ZnHgTeSe (Cm) by r2SCAN (remark: doubtful: the gap is so narrow that the bands may be inverted) → direction-averaged hole mass mh (harmonic mean) 0.071 m₀
ordered ZrAl0.5In0.5 (I4/mmm, #139) by PBEsol → cell volume per atom 20.0 Å³/atom